compound; symmetry; system; theory; remark; result
orthorhombic Fe6 Ni1 Pt5; #71; -; SevenNet-0 (machine-learned potential); -; V/N 13 Å³/atom
cubic Al1 F6 Li1; #225; -; PBEsol; doubtful: a missing or small moment may come from starting with too little spin, or none; mean density of states in a window of roughly ±0.2 eV centred on E_F 1.319 states/eV per atom
Ti6Ga2Se; Fm-3m; -; optB86b-vdW; doubtful: the gap is so narrow that the bands may be inverted; direction-averaged hole mass m_h (harmonic mean) 0.638 m_0
monoclinic Ca2 La1 O6 P1; #14; -; MACE-MPA-0 (machine-learned potential); without LO-TO splitting; highest Γ-point phonon frequency 700 cm^-1
tetragonal Al4 Cu1 Pt5; #123; -; HSE06; -; V/N 14 Å³/atom
hexagonal Ga2 Pd1 Pt1 Sc2; #187; same cell size and shape as Ti₂PtPdGa₂; HSE06; -; mean density of states in a window of roughly ±0.2 eV centred on E_F 0.266 states/eV per atom
monoclinic Cu2 O4 Si1 Zn1; #12; -; PBEsol; doubtful; direction-averaged hole mass m_h (harmonic mean) 2.051 m_0
tetragonal Ge1 Se2; #122; at p = 8 GPa; mBJ; -; direction-averaged hole mass m_h (harmonic mean) 0.373 m_0
Cd3Zn5S6Te2; P3m1; -; Stillinger-Weber (force field); -; "c44 30.07 GPa; Poisson's ratio (Hill) 0.310; longitudinal acoustic velocity (polycrystalline average) 5.309 km/s; isotropic aggregate V_S 2.787 km/s; elastic Debye temperature θ_D 322.6 K"
tetragonal As1 Pa1 Se1; #129; -; PBEsol; -; "mean density of states in a window of roughly ±0.2 eV centred on E_F 1.472 states/eV per atom; modulus of rigidity (Hill average) 53.15 GPa; polycrystalline Young's modulus (Hill) 136.8 GPa; c11 173.2 GPa; c12 99.61 GPa; c13 65.66 GPa"
monoclinic Al3 Ga1 In1 P7 Y2; #8; -; r2SCAN; -; V/N 24 Å³/atom
monoclinic Mn1 Pt2; #12; -; PBEsol+DMFT; -; computed band gap 0.0 eV